Simulation summary

Task: estimate the DD-PBE0 on HSE06 geometries result for Re_Al in alpha-Al2O3 [R-3c] (charge +1, spin 3/2, about C3 symmetry, nucleus: Re with 6 O at 1.98 to 2.02 Å, part of the defect and with the most spin) (remark: transition-metal guests' couplings missed their lab check; the orbital term is left out, and may be large).
Answer: axial ¹⁸⁷Re hyperfine coupling b (A∥ = a + 2b) 4.15 MHz